Calculations on CdCl6In2Pb (space group P4mm, No. 99) with r2SCAN+rVV10 yield a mean Bader atomic volume of lead of 24.0 Å^3, a mean Bader atomic volume of cadmium of 16.7 Å^3, a mean Bader atomic volume of indium of 37.1 Å^3 and a mean Bader atomic volume of chlorine of 32.5 Å^3.
Calculations on Be2H2PRb (space group Cmcm, No. 63) with DFT-r2SCAN yield a mean Bader atomic volume of rubidium of 29.0 Å^3, a mean Bader atomic volume of beryllium of 2.1 Å^3, a mean Bader atomic volume of phosphorus of 38.4 Å^3 and a mean Bader atomic volume of hydrogen of 12.9 Å^3.
With r2SCAN+U, we obtain for Ba2InMoO6 (space group R-3m) an effective density of states in the valence band at 300 K of 3.5e+20 per cm³, a VB1–VB2 splitting in the spin channel of the VBM of 0.39 eV and an energy distance to the opposite-spin VBM of 1.93 eV.
With DFT-r2SCAN, we obtain for Ag2BaMg6 (space group P4/mmm, No. 123) an absorption cross section per particle volume (C_abs/V) for a small sphere immersed in water, 400 to 700 nm of 13 μm²/μm³ and an absorption cross section per particle volume (C_abs/V) for a small sphere immersed in water, 700 to 1350 nm of 2.6 μm²/μm³.
Calculations on CaSeBr (space group C2/m) with r2SCAN+rVV10 shifted to the HSE06 gap yield a calculated absorption onset relative to the band gap of 1.56 eV, a direct optical absorption onset E_onset at 10 μm⁻¹ of 4.19 eV, a direct-transition absorption coefficient α(589 nm) of 0.72 per μm and a photovoltaic efficiency limit of a 0.5 μm film from direct optical transitions of 8.1 %.
Calculations on IrO6Sr3Yb (space group R-3c, No. 167) with DFT-r2SCAN yield an Yb-site μ_spin magnitude (incl. SOC) of 0.68 μB.
With DFT-r2SCAN, we obtain for Au10InSr (space group Pmmm, No. 47) a volume per atom of 21.0 Å³ per atom.
With r2SCAN+rVV10, we obtain for C12H14CoN4O6 (space group P-1, No. 2) a VB1–VB2 splitting in the spin channel of the VBM of 0.10 eV and an energy distance to the opposite-spin VBM of 0.17 eV.
Calculations on Cl6InScSr (space group P-31c, No. 163) with r2SCAN+rVV10 shifted to the HSE06 gap yield a refractive index in the long-wavelength limit of 1.82, an optical permittivity ε_opt of 3.30, a n at 589 nm of 1.87, a birefringence Δn at long wavelengths of 0.017, a double refraction for 589 nm light of 0.016 and an Abbe's number of 19.
Calculations on BrCuF6Rb2 (space group I4/mmm, No. 139) with DFT-HSE06 yield a calculated direct band gap of 1.93 eV and a calculated Eg (with SOC) of 1.82 eV.
Calculations on Cr2O12RuSr6 (space group P-1, No. 2) with r2SCAN+U yield a modulus of the ruthenium nuclear quadrupole coupling e²Qq/h of 13.6 MHz and a highest NQR transition frequency for Ru of 3.80 MHz.
Calculations on Sc2Y (space group Cm, No. 8) with DFT-r2SCAN yield an average QTAIM charge of Y of 0.20 e.